Calculated properties

DFT-LDA predicts that a Pb-for-Li substitution in LiHS (lithium hydrosulfide) (Ama2, orthorhombic) (1 out of 16) (remark: doubtful: it includes the strain energy of another functional's geometry) has a ΔE_sub of 3.6 eV. SevenNet-l3i5 (machine-learned potential) predicts that Sb substituting for Ru in 4H-BaRuO3 (P63/mmc) (1 in 8) has a ΔE_sub of -1.1 eV. HSEsol gives a free-standing 2D crystal of 1T-tin disulfide (4 monolayers) a calculated minimum vertical band gap of 2.464 eV. As measured, bulk SnS2 (CdI2 type, P-3m1) has a smallest direct gap of 2.88 eV (single crystal, forbidden direct transitions, optical absorption). r²SCAN gives the (11-20) surface of wurtzite CdS (P63mc) (6.3 Å film) an E_vac − E_VBM of 6.3 eV. Experimentally, CdS (P63mc) has an ionisation energy of 7.21 eV. GGA-PBE predicts that La4BiSb (I4mm, tetragonal) has a lattice parameter along the a axis of 4.686 angstrom, a lattice constant c of 18.39 angstrom, a calculated density of 7.288 g/cm³, a mean nearest-neighbour (NN) spacing of 3.347 angstrom and a separation of the closest pair of atoms of 3.314 angstrom. GGA-PBE gives WReO6 (P4/mmm) a density of electronic states g(E) within roughly 0.4 eV on either side of the Fermi level of 0.164 states/eV per atom. GGA-PBEsol predicts that the (111) L12 Cu3Au surface (8.6 Å slab) has a surface formation energy of 1.4 J m-2. GGA-PBE gives Mg3BeO4 (Cm) a calculated density of 2.803 g/cm³, a mean nearest-neighbour (NN) spacing of 1.821 angstrom, a lattice parameter along the a axis of 11.18 angstrom, a b of 3.206 angstrom, a lattice constant c of 5.500 angstrom and a β (conventional cell) of 118.7 degrees.